First-principles data

Task: estimate the r2SCAN+rVV10 result for BaIBr in Pnma.
Answer: net magnetic moment μ 0.0 μB/atom

Q: What does DFT (r2SCAN) give for MgAl₂ in P-62m?
A: The net magnetic moment μ is 0.0 μB/atom.